Calculated properties

We ran BLYP on AlSnSb [P-3m1, No. 164] and found that its formation energy is -0.17 eV atom⁻¹. We ran SevenNet-0 (machine-learned potential) on Co4PtCu [Pmm2] and found that its formation energy is 0.00 eV atom⁻¹. When VAl2Mo2C5 [R3m, No. 160] is calculated with PBEsol, the formation energy is 0.05 eV atom⁻¹. We ran LDA on LaCoPb [P4/nmm, No. 129] and found that its formation energy is -0.26 eV atom⁻¹.